DFT results

Within hybrid DFT (HSE06), near-interface Al_Zr in an a-ZrO$_{2}$/a-Al$_{2}$O$_{3}$ stack (4.7 Å from interface 1 in a-ZrO$_{2}$, coordinated by 6 O) (remark: one site in one model; involves a charge at which the stack's own anions bond to each other; not converged with the cell's size; this method missed its lab check) is found to have a transition level above valence band of amorphous ZrO2 (+1/-1) of 1.14 eV, a transition level below conduction band of amorphous ZrO2 (+1/-1) of 3.92 eV, a transition level above valence band of amorphous Al2O3 (+1/-1) of 1.17 eV and a transition level below conduction band of amorphous Al2O3 (+1/-1) of 4.27 eV.